Simulation summary

* Ti2N2O (P-3m1): MACE-MPA-0 (machine-learned potential) (remark: without LO-TO splitting) ω$_{max}$(Γ) 598 cm^-1
* F6 Ga1 Sb1 (No. 148): PBEsol (remark: without LO-TO splitting) ω$_{max}$(Γ) 564 cm^-1